First-principles data

DD-PBE0 on HSE06 geometries run on 3C-carborundum [F4̄3m], V_C–V_Si center, 3C polytype, charge +1, spin 3/2, about C3v symmetry, nucleus: C with 3 Si at 1.84 to 1.85 Å, with the most spin, mean of 3 alike (remark: a state with opposed spins is lower; not HSE06's ground state) finished: isotropic ¹³C hyperfine coupling a = 33.3 MHz, axial ¹³C hyperfine coupling b (A∥ = a + 2b) = 21.1 MHz, net spin on the atom (in its Voronoi cell) = 0.752 electrons